DFT results

Cd3HgZnSTe4 (Cm); HSE06 (remark: doubtful: it includes the strain energy of another functional's geometry); mixing energy relative to Cd4ZnSTe4 and Hg4ZnSTe4 in the Cm structure: 12.43 meV per atom